crystal & symmetry & theory & result \\
\hline
Pd$_4$Ni$_3$Ta$_2$ & C2/m & DFT (r2SCAN) & tantalum 5d density of states at the Fermi energy per eV per tantalum atom 0.67; nickel 3d density of states at the Fermi energy per eV per nickel atom 0.60; palladium 4d density of states at the Fermi energy per eV per palladium atom 0.19 \\
RhWNb$_4$ & P2/m & DFT (r2SCAN) & B$_0$ 216 GPa \\
Al$_2$Ni$_7$Y$_3$ & R-3m & DFT (r2SCAN) & modulus of elasticity in shear 62.6 GPa; Young's modulus E 162 GPa; ν 0.29; crystal density 6.80 g/cm3; modulus of hydrostatic compression 131 GPa; universal anisotropy index A^U 0.22 \\
copper cadmium germanium selenide & Pc & r²SCAN shifted to the HSE06 gap & calculated onset energy in excess of the band gap E$_g$ 0.04 eV; lowest photon energy with direct absorption coefficient α$_{dir}$ ≥ 10 μm⁻¹ 1.88 eV; direct-transition absorption coefficient α(589 nm) 16 per μm; ideal solar cell efficiency for a 0.5 μm thick absorber with direct absorption only 28.8 % \\